formula; space group; system; functional; remark; quadrupole coupling constant eQV_zz/h of ¹³⁷Ba [MHz]; net spin within the atom's Voronoi cell [electrons]
monoclinic HfO2; P21/c, No. 14; nearest-neighbor Zr_Hf–Ba_Hf pair, charge -1, spin 1/2, about C1 symmetry, nucleus: Ba with 8 O at 2.38 to 3.28 Å, part of the defect, 4.43 Å from the atom with the most spin; PBEsol on HSE06 geometries; this charge is never the stable one; -117; 0.028